Simulation summary

LDA run on β-sodium gallate finished: calculated band gap = 2.9 eV